Calculated properties

Q: What does binary-encounter-Bethe (BEB) theory on G0W0 levels//ωB97X-D3(BJ) give for gaseous AlCl(OSiH3) (name: chloro(siloxo)aluminium) (remark: not checked against measurements)?
A: The total ionization cross section at an incident electron energy of 10 eV is 0.139 Å², the total ionization cross section at an incident electron energy of 12 eV is 0.432 Å², the total ionization cross section at an incident electron energy of 15 eV is 2.00 Å², the total ionization cross section at an incident electron energy of 20 eV is 5.02 Å², the total ionization cross section at an incident electron energy of 30 eV is 8.92 Å² and the total ionization cross section at an incident electron energy of 50 eV is 11.7 Å².

Task: estimate the binary-encounter-Bethe (BEB) theory on G0W0 levels//ωB97X-D3(BJ) result for gaseous InMe2(tBu) (name: (tert-butyl)dimethylindium) (remark: not checked against measurements).
Answer: total ionization cross section at an incident electron energy of 10 eV 0.488 Å², total ionization cross section at an incident electron energy of 12 eV 1.27 Å², total ionization cross section at an incident electron energy of 15 eV 3.71 Å², total ionization cross section at an incident electron energy of 20 eV 9.07 Å², total ionization cross section at an incident electron energy of 30 eV 16.6 Å² and total ionization cross section at an incident electron energy of 50 eV 22.5 Å²

Q: What does binary-encounter-Bethe (BEB) theory on G0W0 levels//ωB97X-D3(BJ) give for gaseous PtBr(CO) (name: bromo(carbonyl)platinum) (remark: not checked against measurements)?
A: The total ionization cross section at an incident electron energy of 10 eV is 0.0913 Å², the total ionization cross section at an incident electron energy of 12 eV is 1.00 Å², the total ionization cross section at an incident electron energy of 15 eV is 3.09 Å², the total ionization cross section at an incident electron energy of 20 eV is 6.07 Å², the total ionization cross section at an incident electron energy of 30 eV is 10.1 Å² and the total ionization cross section at an incident electron energy of 50 eV is 13.2 Å².

Q: What does binary-encounter-Bethe (BEB) theory on G0W0 levels//ωB97X-D3(BJ) give for gaseous AsF (name: arsenic monofluoride) (remark: not checked against measurements)?
A: The total ionization cross section at an incident electron energy of 10 eV is 0.0794 Å², the total ionization cross section at an incident electron energy of 12 eV is 0.446 Å², the total ionization cross section at an incident electron energy of 15 eV is 0.946 Å², the total ionization cross section at an incident electron energy of 20 eV is 1.96 Å², the total ionization cross section at an incident electron energy of 30 eV is 3.43 Å² and the total ionization cross section at an incident electron energy of 50 eV is 4.58 Å².

Q: What does binary-encounter-Bethe (BEB) theory on G0W0 levels//ωB97X-D3(BJ) give for gaseous PtBr4 (name: platinum tetrabromide) (remark: not checked against measurements; a ground state's spin is unsure)?
A: The total ionization cross section at an incident electron energy of 10 eV is 0.0367 Å², the total ionization cross section at an incident electron energy of 12 eV is 1.52 Å², the total ionization cross section at an incident electron energy of 15 eV is 5.45 Å², the total ionization cross section at an incident electron energy of 20 eV is 11.4 Å², the total ionization cross section at an incident electron energy of 30 eV is 18.4 Å² and the total ionization cross section at an incident electron energy of 50 eV is 23.2 Å².

Q: What does binary-encounter-Bethe (BEB) theory on G0W0 levels//ωB97X-D3(BJ) give for gaseous SnMe3(OCH2CF3) (name: trimethyl(2,2,2-trifluoroethoxo)tin) (remark: not checked against measurements)?
A: The total ionization cross section at an incident electron energy of 10 eV is 9.56e-05 Å², the total ionization cross section at an incident electron energy of 12 eV is 0.539 Å², the total ionization cross section at an incident electron energy of 15 eV is 1.99 Å², the total ionization cross section at an incident electron energy of 20 eV is 6.35 Å², the total ionization cross section at an incident electron energy of 30 eV is 13.5 Å² and the total ionization cross section at an incident electron energy of 50 eV is 20.0 Å².

Q: What does binary-encounter-Bethe (BEB) theory on G0W0 levels//ωB97X-D3(BJ) give for gaseous TiCl3(NEt2) (name: trichloro(diethylamido)titanium) (remark: not checked against measurements)?
A: The total ionization cross section at an incident electron energy of 10 eV is 0.0413 Å², the total ionization cross section at an incident electron energy of 12 eV is 0.479 Å², the total ionization cross section at an incident electron energy of 15 eV is 3.59 Å², the total ionization cross section at an incident electron energy of 20 eV is 9.98 Å², the total ionization cross section at an incident electron energy of 30 eV is 18.9 Å² and the total ionization cross section at an incident electron energy of 50 eV is 26.0 Å².

Task: estimate the binary-encounter-Bethe (BEB) theory on G0W0 levels//ωB97X-D3(BJ) result for gaseous AlMe3(py) (name: trimethyl(pyridine)aluminium) (remark: not checked against measurements).
Answer: total ionization cross section at an incident electron energy of 10 eV 0.373 Å², total ionization cross section at an incident electron energy of 12 eV 1.45 Å², total ionization cross section at an incident electron energy of 15 eV 4.63 Å², total ionization cross section at an incident electron energy of 20 eV 10.6 Å², total ionization cross section at an incident electron energy of 30 eV 19.1 Å² and total ionization cross section at an incident electron energy of 50 eV 25.7 Å²

Q: What does binary-encounter-Bethe (BEB) theory on G0W0 levels//ωB97X-D3(BJ) give for gaseous Mo(OAc)3 (name: tris(acetato)molybdenum) (remark: not checked against measurements)?
A: The total ionization cross section at an incident electron energy of 10 eV is 0.330 Å², the total ionization cross section at an incident electron energy of 12 eV is 0.959 Å², the total ionization cross section at an incident electron energy of 15 eV is 3.23 Å², the total ionization cross section at an incident electron energy of 20 eV is 8.88 Å², the total ionization cross section at an incident electron energy of 30 eV is 17.8 Å² and the total ionization cross section at an incident electron energy of 50 eV is 26.1 Å².

Task: estimate the binary-encounter-Bethe (BEB) theory on G0W0 levels//ωB97X-D3(BJ) result for gaseous Rh(PF3)2 (name: bis(trifluorophosphine)rhodium) (remark: not checked against measurements).
Answer: total ionization cross section at an incident electron energy of 10 eV 0.448 Å², total ionization cross section at an incident electron energy of 12 eV 1.33 Å², total ionization cross section at an incident electron energy of 15 eV 2.68 Å², total ionization cross section at an incident electron energy of 20 eV 5.53 Å², total ionization cross section at an incident electron energy of 30 eV 10.9 Å² and total ionization cross section at an incident electron energy of 50 eV 16.2 Å²

Task: estimate the binary-encounter-Bethe (BEB) theory on G0W0 levels//ωB97X-D3(BJ) result for gaseous ZnMe(SH) (name: methyl(sulfanyl)zinc) (remark: not checked against measurements).
Answer: total ionization cross section at an incident electron energy of 10 eV 0.0790 Å², total ionization cross section at an incident electron energy of 12 eV 0.721 Å², total ionization cross section at an incident electron energy of 15 eV 2.07 Å², total ionization cross section at an incident electron energy of 20 eV 4.42 Å², total ionization cross section at an incident electron energy of 30 eV 7.64 Å² and total ionization cross section at an incident electron energy of 50 eV 10.1 Å²

Task: estimate the binary-encounter-Bethe (BEB) theory on G0W0 levels//ωB97X-D3(BJ) result for gaseous Ge(vinyl)2 (name: divinylgermanium) (remark: not checked against measurements).
Answer: total ionization cross section at an incident electron energy of 10 eV 0.394 Å², total ionization cross section at an incident electron energy of 12 eV 1.51 Å², total ionization cross section at an incident electron energy of 15 eV 3.42 Å², total ionization cross section at an incident electron energy of 20 eV 6.73 Å², total ionization cross section at an incident electron energy of 30 eV 11.2 Å² and total ionization cross section at an incident electron energy of 50 eV 14.4 Å²

Task: estimate the binary-encounter-Bethe (BEB) theory on G0W0 levels//ωB97X-D3(BJ) result for gaseous SiF2(NEt2) (name: (diethylamido)difluorosilicon) (remark: not checked against measurements).
Answer: total ionization cross section at an incident electron energy of 10 eV 0.187 Å², total ionization cross section at an incident electron energy of 12 eV 0.603 Å², total ionization cross section at an incident electron energy of 15 eV 1.79 Å², total ionization cross section at an incident electron energy of 20 eV 5.41 Å², total ionization cross section at an incident electron energy of 30 eV 11.4 Å² and total ionization cross section at an incident electron energy of 50 eV 16.7 Å²

Q: What does binary-encounter-Bethe (BEB) theory on G0W0 levels//ωB97X-D3(BJ) give for gaseous SnH(CF3) (name: hydrido(trifluoromethyl)tin) (remark: not checked against measurements)?
A: The total ionization cross section at an incident electron energy of 10 eV is 0.0769 Å², the total ionization cross section at an incident electron energy of 12 eV is 0.509 Å², the total ionization cross section at an incident electron energy of 15 eV is 1.26 Å², the total ionization cross section at an incident electron energy of 20 eV is 2.95 Å², the total ionization cross section at an incident electron energy of 30 eV is 5.81 Å² and the total ionization cross section at an incident electron energy of 50 eV is 8.38 Å².

Q: What does binary-encounter-Bethe (BEB) theory on G0W0 levels//ωB97X-D3(BJ) give for gaseous Sb(SH) (name: (sulfanyl)antimony) (remark: not checked against measurements)?
A: The total ionization cross section at an incident electron energy of 10 eV is 0.563 Å², the total ionization cross section at an incident electron energy of 12 eV is 1.66 Å², the total ionization cross section at an incident electron energy of 15 eV is 3.41 Å², the total ionization cross section at an incident electron energy of 20 eV is 5.84 Å², the total ionization cross section at an incident electron energy of 30 eV is 8.52 Å² and the total ionization cross section at an incident electron energy of 50 eV is 9.78 Å².

Q: What does binary-encounter-Bethe (BEB) theory on Hartree-Fock orbitals with an ωB97M-V threshold give for gaseous FeMe2 (name: dimethyliron) (remark: not checked against measurements)?
A: The total ionization cross section at an incident electron energy of 10 eV is 0.151 Å² and the total ionization cross section at an incident electron energy of 12 eV is 0.578 Å².

Task: estimate the binary-encounter-Bethe (BEB) theory on G0W0 levels//ωB97X-D3(BJ) result for gaseous FeI(CO)4 (name: tetracarbonyliodoiron) (remark: not checked against measurements).
Answer: total ionization cross section at an incident electron energy of 10 eV 0.529 Å², total ionization cross section at an incident electron energy of 12 eV 1.72 Å², total ionization cross section at an incident electron energy of 15 eV 3.35 Å², total ionization cross section at an incident electron energy of 20 eV 6.61 Å², total ionization cross section at an incident electron energy of 30 eV 12.6 Å² and total ionization cross section at an incident electron energy of 50 eV 18.1 Å²

Q: What does binary-encounter-Bethe (BEB) theory on G0W0 levels//ωB97X-D3(BJ) give for gaseous WBr4 (name: tungsten tetrabromide) (remark: not checked against measurements)?
A: The total ionization cross section at an incident electron energy of 10 eV is 0.368 Å², the total ionization cross section at an incident electron energy of 12 eV is 1.26 Å², the total ionization cross section at an incident electron energy of 15 eV is 5.16 Å², the total ionization cross section at an incident electron energy of 20 eV is 11.0 Å², the total ionization cross section at an incident electron energy of 30 eV is 17.7 Å² and the total ionization cross section at an incident electron energy of 50 eV is 22.0 Å².

Task: estimate the binary-encounter-Bethe (BEB) theory on G0W0 levels//ωB97X-D3(BJ) result for gaseous CFI3 (name: fluorotriiodomethane) (remark: not checked against measurements).
Answer: total ionization cross section at an incident electron energy of 10 eV 0.181 Å², total ionization cross section at an incident electron energy of 12 eV 2.05 Å², total ionization cross section at an incident electron energy of 15 eV 5.35 Å², total ionization cross section at an incident electron energy of 20 eV 9.73 Å², total ionization cross section at an incident electron energy of 30 eV 15.1 Å² and total ionization cross section at an incident electron energy of 50 eV 18.4 Å²

Task: estimate the binary-encounter-Bethe (BEB) theory on G0W0 levels//ωB97X-D3(BJ) result for gaseous Ti(vinyl)4 (name: tetravinyltitanium) (remark: not checked against measurements).
Answer: total ionization cross section at an incident electron energy of 10 eV 0.173 Å², total ionization cross section at an incident electron energy of 12 eV 2.12 Å², total ionization cross section at an incident electron energy of 15 eV 5.32 Å², total ionization cross section at an incident electron energy of 20 eV 11.1 Å², total ionization cross section at an incident electron energy of 30 eV 19.2 Å² and total ionization cross section at an incident electron energy of 50 eV 25.2 Å²

Q: What does binary-encounter-Bethe (BEB) theory on G0W0 levels//ωB97X-D3(BJ) give for gaseous CHFBr (name: bromofluoromethyl radical) (remark: not checked against measurements)?
A: The total ionization cross section at an incident electron energy of 10 eV is 0.0523 Å², the total ionization cross section at an incident electron energy of 12 eV is 0.255 Å², the total ionization cross section at an incident electron energy of 15 eV is 1.11 Å², the total ionization cross section at an incident electron energy of 20 eV is 2.58 Å², the total ionization cross section at an incident electron energy of 30 eV is 4.84 Å² and the total ionization cross section at an incident electron energy of 50 eV is 6.80 Å².

Q: What does binary-encounter-Bethe (BEB) theory on G0W0 levels//ωB97X-D3(BJ) give for gaseous MoF4(NH2) (name: amidotetrafluoromolybdenum) (remark: not checked against measurements)?
A: The total ionization cross section at an incident electron energy of 10 eV is 0.00355 Å², the total ionization cross section at an incident electron energy of 12 eV is 0.0787 Å², the total ionization cross section at an incident electron energy of 15 eV is 0.440 Å², the total ionization cross section at an incident electron energy of 20 eV is 2.34 Å², the total ionization cross section at an incident electron energy of 30 eV is 5.89 Å² and the total ionization cross section at an incident electron energy of 50 eV is 9.53 Å².

Q: What does binary-encounter-Bethe (BEB) theory on G0W0 levels//ωB97X-D3(BJ) give for gaseous AsS2 (name: arsenic disulfide) (remark: not checked against measurements)?
A: The total ionization cross section at an incident electron energy of 10 eV is 0.104 Å², the total ionization cross section at an incident electron energy of 12 eV is 1.05 Å², the total ionization cross section at an incident electron energy of 15 eV is 3.19 Å², the total ionization cross section at an incident electron energy of 20 eV is 6.16 Å², the total ionization cross section at an incident electron energy of 30 eV is 9.70 Å² and the total ionization cross section at an incident electron energy of 50 eV is 11.8 Å².

Task: estimate the binary-encounter-Bethe (BEB) theory on G0W0 levels//ωB97X-D3(BJ) result for gaseous SbH2(iPr) (name: dihydrido(isopropyl)antimony) (remark: not checked against measurements).
Answer: total ionization cross section at an incident electron energy of 10 eV 0.252 Å², total ionization cross section at an incident electron energy of 12 eV 0.974 Å², total ionization cross section at an incident electron energy of 15 eV 2.89 Å², total ionization cross section at an incident electron energy of 20 eV 6.48 Å², total ionization cross section at an incident electron energy of 30 eV 11.2 Å² and total ionization cross section at an incident electron energy of 50 eV 14.5 Å²

Task: estimate the binary-encounter-Bethe (BEB) theory on G0W0 levels//ωB97X-D3(BJ) result for gaseous SiMe(SH) (name: methyl(sulfanyl)silicon) (remark: not checked against measurements).
Answer: total ionization cross section at an incident electron energy of 10 eV 0.318 Å², total ionization cross section at an incident electron energy of 12 eV 1.15 Å², total ionization cross section at an incident electron energy of 15 eV 2.75 Å², total ionization cross section at an incident electron energy of 20 eV 5.61 Å², total ionization cross section at an incident electron energy of 30 eV 9.13 Å² and total ionization cross section at an incident electron energy of 50 eV 11.3 Å²

Q: What does binary-encounter-Bethe (BEB) theory on G0W0 levels//ωB97X-D3(BJ) give for gaseous CoEt(CO)4 (name: tetracarbonyl(ethyl)cobalt) (remark: not checked against measurements)?
A: The total ionization cross section at an incident electron energy of 10 eV is 0.276 Å², the total ionization cross section at an incident electron energy of 12 eV is 0.892 Å², the total ionization cross section at an incident electron energy of 15 eV is 2.10 Å², the total ionization cross section at an incident electron energy of 20 eV is 5.80 Å², the total ionization cross section at an incident electron energy of 30 eV is 12.5 Å² and the total ionization cross section at an incident electron energy of 50 eV is 18.9 Å².

Q: What does binary-encounter-Bethe (BEB) theory on G0W0 levels//ωB97X-D3(BJ) give for gaseous AsMe2(OtBu) (name: (tert-butoxy)dimethylarsine) (remark: not checked against measurements)?
A: The total ionization cross section at an incident electron energy of 10 eV is 0.285 Å², the total ionization cross section at an incident electron energy of 12 eV is 1.01 Å², the total ionization cross section at an incident electron energy of 15 eV is 3.30 Å², the total ionization cross section at an incident electron energy of 20 eV is 8.83 Å², the total ionization cross section at an incident electron energy of 30 eV is 16.7 Å² and the total ionization cross section at an incident electron energy of 50 eV is 23.0 Å².

Task: estimate the binary-encounter-Bethe (BEB) theory on Hartree-Fock orbitals with an ωB97M-V threshold result for gaseous SbCl2(NEtMe) (name: dichloro(ethylmethylamido)antimony) (remark: not checked against measurements).
Answer: total ionization cross section at an incident electron energy of 10 eV 0.217 Å², total ionization cross section at an incident electron energy of 12 eV 0.763 Å², total ionization cross section at an incident electron energy of 15 eV 2.77 Å², total ionization cross section at an incident electron energy of 20 eV 7.37 Å², total ionization cross section at an incident electron energy of 30 eV 13.9 Å² and total ionization cross section at an incident electron energy of 50 eV 19.2 Å²

Task: estimate the binary-encounter-Bethe (BEB) theory on G0W0 levels//ωB97X-D3(BJ) result for gaseous GeH2(NH2)2 (name: diaminogermane) (remark: not checked against measurements).
Answer: total ionization cross section at an incident electron energy of 10 eV 0.0180 Å², total ionization cross section at an incident electron energy of 12 eV 0.505 Å², total ionization cross section at an incident electron energy of 15 eV 1.66 Å², total ionization cross section at an incident electron energy of 20 eV 3.88 Å², total ionization cross section at an incident electron energy of 30 eV 7.03 Å² and total ionization cross section at an incident electron energy of 50 eV 9.48 Å²

Q: What does binary-encounter-Bethe (BEB) theory on G0W0 levels//ωB97X-D3(BJ) give for gaseous Mo(CO)2(PF3) (name: dicarbonyl(trifluorophosphine)molybdenum) (remark: not checked against measurements)?
A: The total ionization cross section at an incident electron energy of 10 eV is 0.792 Å², the total ionization cross section at an incident electron energy of 12 eV is 1.72 Å², the total ionization cross section at an incident electron energy of 15 eV is 3.05 Å², the total ionization cross section at an incident electron energy of 20 eV is 6.40 Å², the total ionization cross section at an incident electron energy of 30 eV is 11.8 Å² and the total ionization cross section at an incident electron energy of 50 eV is 16.7 Å².

Task: estimate the binary-encounter-Bethe (BEB) theory on G0W0 levels//ωB97X-D3(BJ) result for gaseous Se(OH)(OiPr) (name: hydroxo(isopropoxo)selenium) (remark: not checked against measurements).
Answer: total ionization cross section at an incident electron energy of 10 eV 0.247 Å², total ionization cross section at an incident electron energy of 12 eV 0.783 Å², total ionization cross section at an incident electron energy of 15 eV 2.30 Å², total ionization cross section at an incident electron energy of 20 eV 5.81 Å², total ionization cross section at an incident electron energy of 30 eV 11.0 Å² and total ionization cross section at an incident electron energy of 50 eV 15.4 Å²

Q: What does binary-encounter-Bethe (BEB) theory on G0W0 levels//ωB97X-D3(BJ) give for gaseous CuMe (name: methylcopper) (remark: not checked against measurements)?
A: The total ionization cross section at an incident electron energy of 10 eV is 0.148 Å², the total ionization cross section at an incident electron energy of 12 eV is 0.597 Å², the total ionization cross section at an incident electron energy of 15 eV is 1.46 Å², the total ionization cross section at an incident electron energy of 20 eV is 2.92 Å², the total ionization cross section at an incident electron energy of 30 eV is 4.96 Å² and the total ionization cross section at an incident electron energy of 50 eV is 6.79 Å².